Calculated properties

## stepped silicon (001)-(2×1) surface, rebonded SB edge structure, all other surface sites capped by H, reaction Si2H6(g) → Si2H5* + H* (dissociative adsorption) at the two atoms of the upper terrace's last dimer (bare Si and bare Si), surface supercell of 4.73 nm²
r2SCAN+rVV10 results
remark: a bare dimer is flat rather than buckled in some state
zero-point correction to the activation barrier (from the adsorbed state): 0.00 eV
zero-point correction to the transition-state energy (relative to the separated reactants): 0.01 eV
zero-point correction to the adsorption energy before reaction: 0.02 eV
zero-point correction to the reaction energy (from the separated reactants to the product): 0.05 eV

## NH₂/H-terminated AlN(10-10), with one NH₂ per surface Al and one H per surface N, reaction N-H* + SiMe3(NMe2) → N-SiMe3* + HNMe2 (first ligand exchange), surface supercell of 0.93 nm²
r2SCAN+rVV10 results
zero-point correction to the activation barrier (from the adsorbed state): -0.10 eV
zero-point correction to the transition-state energy (relative to the separated reactants): -0.09 eV
zero-point correction to the adsorption energy before reaction: 0.01 eV
zero-point correction to the reaction energy (from the separated reactants to the separated products): 0.04 eV

## SiO₂(101) surface (α-cristobalite) bearing 4.9 OH/nm² as single silanols, reaction O-Mo(NtBu)2(NMe2)* → O-Mo(NtBu)(NMe2)(NH)* + Me2C=CH2 (alkene elimination; following O-H* + Mo(NtBu)2(NMe2)2 → O-Mo(NtBu)2(NMe2)* + HNMe2; the grafted Mo is bonded to one O of the surface), surface supercell of 1.63 nm²
r2SCAN+rVV10 results
zero-point correction to the activation barrier (from an intermediate): -0.24 eV
zero-point correction to the reaction energy (to the separated products): -0.14 eV

## Cu(111) with 1.1×10¹⁴ cm⁻² Cl adsorbed on the terrace, etch step *Cu + *Cl → CuCl(g) (the Cu is an adatom, and takes Cl from the terrace), cell area 0.88 nm²
r2SCAN+rVV10 results
zero-point correction to the activation barrier: -0.01 eV
zero-point correction to the reaction energy (to the separated products): -0.03 eV

## otherwise clean Si(001)-2×1, with its top layer of Ge, reaction SiH2* → Si* + H2(g) (elimination from an adsorbed fragment; the group's H leaves with one of its own H atoms) bridging the two atoms of one dimer (Ge and Ge), 2.36 nm² cell
r2SCAN+rVV10 results
zero-point correction to the activation barrier: -0.10 eV
zero-point correction to the reaction energy (to the separated products): -0.16 eV

## hydroxylated β-Ga₂O₃(010) with a terminal-OH coverage of 5.8 per nm² and a bridging-OH coverage of 5.8 per nm², reaction O-H* + TiCl4 → O-TiCl3* + HCl (first ligand exchange), surface supercell of 1.37 nm²
r2SCAN+rVV10 results
remark: other bonds change too
zero-point correction to the activation barrier (from an intermediate): -0.15 eV
zero-point correction to the transition-state energy (relative to the separated reactants): 0.03 eV
zero-point correction to the reaction energy (from the separated reactants to the separated products): -0.11 eV

## otherwise H-covered 4H-SiC(0001), reaction C2H2(g) → C2H2* (addition to dangling bonds; one C atom bonds to the bare site) at a bare Si atom, H on an adjacent Si, 0.98 nm² surface cell
r2SCAN+rVV10 results
zero-point correction to the activation barrier (from the adsorbed state): -0.01 eV
zero-point correction to the transition-state energy (relative to the separated reactants): 0.00 eV
zero-point correction to the adsorption energy before reaction: 0.02 eV
zero-point correction to the reaction energy (from the separated reactants to the product): 0.06 eV

## otherwise H-covered Ge(110), reaction Al(CH3)3(g) → Al(CH3)2* + CH3* (dissociative adsorption) at two bonded surface atoms (bare Ge and bare Ge), 1.36 nm² cell
r2SCAN+rVV10 results
remark: the saddle may be that of another motion
zero-point correction to the activation barrier (from the adsorbed state): -0.02 eV
zero-point correction to the transition-state energy (relative to the separated reactants): -0.01 eV

## β-Si₃N₄(0001) facet functionalized with F at 6.0/nm² and NH at 6.0/nm², ligand transfer F* + BCl3 → Cl* + BFCl2, which hands Cl to a top Si atom (originally bonded to 3 N and 1 F), cell area 1.50 nm²
r2SCAN+rVV10 results
zero-point correction to the activation barrier (from the adsorbed state): -0.01 eV
zero-point correction to the transition-state energy (relative to the separated reactants): 0.01 eV
zero-point correction to the adsorption energy before reaction: 0.01 eV
zero-point correction to the reaction energy (from the separated reactants to the separated products): 0.00 eV

## fluorinated monoclinic HfO₂(-111) surface at a F coverage of 18.3 nm⁻², ligand transfer F* + AlCl(CH3)2 → Cl* + AlF(CH3)2, which hands Cl to a top Hf atom (originally bonded to 5 F and 3 O), cell area 1.31 nm²
r2SCAN+rVV10 results
remark: the starting site has a lower form; the surface is metastable, as it has a lower form
zero-point correction to the activation barrier (from the adsorbed state): -0.01 eV
zero-point correction to the transition-state energy (relative to the separated reactants): 0.05 eV
zero-point correction to the adsorption energy before reaction: 0.06 eV

## Mo(110) surface, no adsorbates or surface termination groups, reaction NH2* → NH* + H* (ligand's decomposition on a metal; following NH3 → NH2* + H), surface supercell of 1.12 nm²
r2SCAN+rVV10 results
zero-point correction to the activation barrier: -0.20 eV
zero-point correction to the reaction energy: -0.15 eV

## clean In₀.₅Ga₀.₅As(110) surface, reaction PH3(g) → PH2* + H* (dissociative adsorption; PH2 goes to the Ga atom and H to the As atom) at two bonded surface atoms (bare Ga and bare As), surface supercell of 1.46 nm²
r2SCAN+rVV10 results
remark: one random arrangement of the alloy
zero-point correction to the activation barrier (from the adsorbed state): -0.12 eV
zero-point correction to the transition-state energy (relative to the separated reactants): -0.04 eV
zero-point correction to the adsorption energy before reaction: 0.07 eV
zero-point correction to the reaction energy (from the separated reactants to the product): 0.02 eV